Within DFT-PBEsol, a sheet of Sn2Pt2Se5S3 (remark: doubtful: it includes the strain energy of another functional's geometry) is found to have a ΔE_mix vs. isostructural 2D SnPtS4 and 2D SnPtSe4 of 15.54 meV/atom.